Calculated properties

## V2Se3 [C2/m], +1.6% uniaxial strain along [010]
rVV10 results
energy relative to the unstrained cell: 2.407 meV/atom
uniaxial stress, positive in tension: 2.357 GPa

## Ca4Sb2S [I-42d], +0.5% biaxial strain in the (001) plane
DFT-r2SCAN results
energy relative to the unstrained cell: 0.397 meV/atom
mean in-plane stress, positive in tension: 0.498 GPa

## Co3Pt2Cu [C2/m, monoclinic], ε_biax = -2.25% in the (001) plane
MACE-MPA-0 (machine-learned potential) results
energy relative to the unstrained cell: 13.53 meV/atom
mean in-plane stress, positive in tension: -7.663 GPa

## InAl5P2As4 [P3m1], -1.5% biaxial strain in the (0001) plane
GFN1-xTB (tight binding) results
energy relative to the unstrained cell: 3.735 meV/atom
mean in-plane stress, positive in tension: -1.868 GPa